First-principles data

Sr₃SnRuO₇ (I4mm, tetragonal), 99Ru Mössbauer spectroscopy | r2SCAN | Ru IS vs. Ru metal -0.33 mm/s | quadrupolar coupling constant at the Ru nucleus -0.36 mm/s | main component Vzz of the EFG tensor at Ru -4.67 ×10²¹ V/m² | ηQ(Ru) 0.00
RuGa (C2/m, monoclinic), 99Ru Mössbauer spectroscopy | r2SCAN | Ru IS vs. Ru metal -0.41 mm/s | quadrupolar coupling constant at the Ru nucleus -0.07 mm/s | main component Vzz of the EFG tensor at Ru -0.86 ×10²¹ V/m² | ηQ(Ru) 0.49
La₄RuRh (P2₁/c, monoclinic), 99Ru Mössbauer spectroscopy | r2SCAN | Ru IS vs. Ru metal 0.41 mm/s | quadrupolar coupling constant at the Ru nucleus 0.19 mm/s | main component Vzz of the EFG tensor at Ru 2.51 ×10²¹ V/m² | ηQ(Ru) 0.41
Sc₂RuRh (Fm3̄m, cubic), 99Ru Mössbauer spectroscopy | r2SCAN | Ru IS vs. Ru metal -0.16 mm/s | quadrupolar coupling constant at the Ru nucleus 0.00 mm/s